DFT results

With r2SCAN ΔSCF on r2SCAN+rVV10 geometries, we obtain for a Ga atom (bonded to 3 C, and to O of the surface) of intact adsorbed GaMe3 on O-precovered Ru(0001) (0.25 ML, hcp sites, 2×2) (0.99 nm⁻² coverage) (remark: not checked against measurements; at best metastable, as a reacted form is lower) a core-level Ga 2p3/2 binding-energy shift (relative to Ga bonded to 3 C in gaseous GaMe3, after adding the adsorbate-free surface's work function) of -1.99 eV, an initial-state part of the Ga 2p3/2 shift (relative to Ga bonded to 3 C in gaseous GaMe3, after adding the adsorbate-free surface's work function) of 0.07 eV and a final-state (screening) part of the Ga 2p3/2 shift (relative to Ga bonded to 3 C in gaseous GaMe3, after adding the adsorbate-free surface's work function) of -2.06 eV.